Calculated properties

According to HSE06, BaVAsO6 [P312] has a calculated electronic band gap of 2.93 eV.
At the HSE06 level, C18H32Cl2N12O4Zn [P-1] shows a calculated electronic band gap of 5.52 eV.
At the HSE06 level, europium(II) titanate [Pm-3m] shows a calculated electronic band gap of 0.62 eV.
According to HSE06, SbNSe [P21/c] has a calculated electronic band gap of 1.82 eV.